r2SCAN meta-GGA predicts that hexagonal La6RuGa2 [P-62m] has a ΔE_f of -0.41 eV atom⁻¹.
r2SCAN meta-GGA gives tetragonal SrRhGa3 [I4mm] a ΔE_f of -0.59 eV atom⁻¹.
r2SCAN meta-GGA gives orthorhombic Ni6GeSb [Pmm2] a ΔE_f of -0.14 eV atom⁻¹.
r2SCAN meta-GGA predicts that orthorhombic ReIr2 [Cmcm] has a ΔE_f of -0.25 eV atom⁻¹.
r2SCAN+U+rVV10 predicts that trigonal KNiCoCl6 [P312] has a ΔE_f of -1.15 eV atom⁻¹.
r2SCAN meta-GGA gives tetragonal Mn4Co3Ni [I4/mmm] a ΔE_f of -0.18 eV atom⁻¹.
r2SCAN+rVV10 predicts that triclinic C16H10ClCuN5O [P-1] has a ΔE_f of 0.02 eV atom⁻¹.
r2SCAN meta-GGA gives Sc6Ru2Al [Immm] a ΔE_f of -0.42 eV atom⁻¹.
r2SCAN meta-GGA gives orthorhombic La3Zn4In4 [Immm] a ΔE_f of -0.46 eV atom⁻¹.
r2SCAN meta-GGA gives hexagonal Dy5Tl3 [P6_3/mcm] a ΔE_f of -0.45 eV atom⁻¹.
r2SCAN+rVV10 predicts that monoclinic SrCaAt4 [P2/m] has a ΔE_f of -1.62 eV atom⁻¹.
r2SCAN meta-GGA predicts that tetragonal SrAg4Al4 [I4/m] has a ΔE_f of -0.19 eV atom⁻¹.
r2SCAN+rVV10 gives orthorhombic GeSbS [Pnna] a ΔE_f of -0.18 eV atom⁻¹.
r2SCAN+rVV10 gives triclinic K2TlRuBr6 [P-1] a ΔE_f of -1.10 eV atom⁻¹.
r2SCAN+rVV10 gives monoclinic Y4CICl4 [C2/m] a ΔE_f of -1.90 eV atom⁻¹.
r2SCAN meta-GGA gives La3Ga2Si2 [C2/m] a ΔE_f of -0.77 eV atom⁻¹.